formula; symmetry; case; functional; remark; result
RhAl₃; P6₃/mmc, No. 194; silicon replacing aluminum (3-fold site), substitution level 1/24; HSE06; -; density of states within about 0.4 eV of the Fermi energy 0.193 states/eV per atom
RaB₂PbO₆; R3̄, No. 148; neutral hydrogen at an interstitial site, 40-atom simulation cell; HSE06; doubtful: two programs disagree under PBEsol; largest local spin magnetic moment μ_spin 0.725 Bohr magnetons
Sc₅Ni₄Zn; P4/mmm, No. 123; (110) surface, film 4.5 angstroms in thickness; r2SCAN; -; "mean nearest-neighbour (NN) spacing 2.497 angstrom; film thickness (nucleus to nucleus) 2.458 angstrom; smallest interatomic separation 2.456 angstrom"
ordered In₀.₅Al₀.₅SbAs₂; I4̄, No. 82; -; PBEsol; -; volume 29.3 Å^3/atom
MgCrP₂O₇; C2, No. 5; arsenic replacing phosphorus, doped with 25% arsenic; vdW-DF; -; "total spin moment m_s of the cell 8 Bohr magnetons; largest local spin magnetic moment μ_spin 3.700 Bohr magnetons"
CaHgSn; P63mc; (10-10) surface, 8.3 Å film; HSE06; -; vacuum work function 3.97 eV
Ga₇P₆Sb; R3m, No. 160; neutral antisite antimony on the gallium sublattice (site 4 of 7), 42-atom simulation cell; optB86b-vdW; -; calculated gap between the highest occupied and lowest unoccupied levels 0.000 eV
LiAlSi₂O₆; C222, No. 21; sulfur replacing oxygen (3-fold site), substitution level 1/18; HSE06; doubtful: it includes the strain energy of another functional's geometry; substitutional energy 4.14 eV
ScZr₃In₃; P6₃/m, No. 176; (0001) surface, film 7.3 angstroms in thickness; HSE06; doubtful: it includes the strain energy of another functional's geometry; surface energy 1.29 J/m2
ordered CdSe₀.₂₅Te₀.₂₅S₀.₅; Amm2, No. 38; -; PBEsol; -; formation energy from the elements -0.51 eV atom⁻¹
LaPtBi; P6₃mc, No. 186; neutral missing platinum atom, 54-atom simulation cell; r2SCAN+SOC; doubtful; density of states within about 0.4 eV of the Fermi energy 0.333 states/eV per atom
NaIO₃; Pnma, No. 62; (100) surface, film 9.6 angstroms in thickness; MACE-MPA-0 (machine-learned potential); -; surface energy 0.35 J/m2
CdBiS2Cl; C2/m; -; r2SCAN; -; "unit-cell parameter a 12.87 angstrom; unit cell dimension b 3.986 angstrom; lattice constant c 9.479 angstrom"
TiPt₅; -; (100)-oriented slab, thickness ≈ 10 Å, Ir substituted for the outermost Pt; PBEsol; -; "mean nearest-neighbour (NN) spacing 2.642 angstrom; thickness d from the bottommost to the topmost atom 7.706 angstrom; d_NN between a substituted site and the rest of the film 2.564 angstrom"
Cr3Se8; R-3; neutral Cr vacancy, 33-atom cell, Se-rich; PBEsol; -; defect formation enthalpy ΔH_f 0.90 eV
KGeCl3; P21/m; Ga substituting for Ge, 1 in 6; HSE06; -; "calculated largest energy gap near the Fermi level 1.944 eV; calculated gap between the highest occupied and lowest unoccupied levels 1.944 eV; total spin moment m_s of the cell 1 Bohr magnetons; largest local spin magnetic moment μ_spin 0.276 Bohr magnetons"
B-Ta2O5; C2/c; Ir substituting for Ta, 1 in 8; PBEsol; doubtful: the result may have an error that comes from the set-up or the analysis; largest local spin magnetic moment μ_spin 0.764 Bohr magnetons
HoPdBi; F4̄3m, No. 216; -; HSEsol; -; "density of states within about 0.4 eV of the Fermi energy 1.433 states/eV per atom; DOS spin polarization near E_F -73.05 %; largest local spin magnetic moment μ_spin 3.462 Bohr magnetons"
W₂CoNi; C2/m, No. 12; (010) surface, film 4.2 angstroms in thickness; HSE06; -; calculated band gap E_g 0.00 eV
TiV₂C₂; R3̄m, No. 166; (112̄0) surface, film 7.3 angstroms in thickness; r2SCAN+D3(BJ); -; vacuum work function 3.58 eV
rutile RuO₂; -; sulfur replacing oxygen, substitution level 1/16; HSE06; -; density of states within about 0.4 eV of the Fermi energy 0.253 states/eV per atom
La2Rh4AlGe3; P-4m2; neutral Rh vacancy (site 3 of 3), 30-atom cell; rev-vdW-DF2; -; density of states within about 0.4 eV of the Fermi energy 0.612 states/eV per atom
CdHgZnSe3; Cm; (010) surface, 4.2 Å film; HSE06; -; calculated band gap E_g 2.56 eV
Pd₅AuIn₂; I4/mmm, No. 139; neutral missing gold atom, 32-atom simulation cell; MGGAC; -; density of states within about 0.4 eV of the Fermi energy 0.454 states/eV per atom
K₂N₂Cl; C2/m, No. 12; -; PBEsol; -; "density of states within about 0.2 eV of the Fermi energy 0.527 states/eV per atom; G_H 10.57 GPa; isotropic Young's modulus in the Voigt–Reuss–Hill (VRH) scheme 26.96 GPa; Poisson's ratio ν_H in the Hill approximation 0.275; longitudinal wave speed c_L in a polycrystal 4.080 km/s; polycrystalline transverse sound velocity 2.273 km/s"
CsZnCd3PAs2; Fmmm; -; N12; doubtful: the cell and its end members may not have kept one structure; mixing enthalpy with respect to P4/mmm CsZn₄PAs₂ and P4/mmm CsCd₄PAs₂ 20.52 meV atom⁻¹
FeNi5; Cmmm; (010) surface, 5.2 Å film; HSE06; -; total magnetic moment per atom 1.25 Bohr magnetons per atom
Hf2RuRh; Fm-3m; neutral Ru vacancy, 32-atom cell, from the pure elements; r2SCAN+SOC; doubtful: it includes the strain energy of another functional's geometry; defect formation enthalpy ΔH_f 1.98 eV
ordered Sn₀.₃₇₅Si₀.₆₂₅; P3m1, No. 156; aluminum replacing tin (next to 3 Si and 1 Sn), doped with 16.7% aluminum; PBEsol; -; density of states within about 0.4 eV of the Fermi energy 0.203 states/eV per atom
ZrI2; -; sheet; vdW-DF2; -; IP 4.49 eV
Ca₂Pd₆As₃; P6̄2m, No. 189; (101̄0) surface, film 6.3 angstroms in thickness; r2SCAN; -; surface energy 1.00 J/m2
IrPt; -; (001)-oriented slab, thickness ≈ 8 Å, Ni substituted for the outermost Ir; PBEsol; -; density of states within about 0.2 eV of the Fermi energy 1.585 states/eV per atom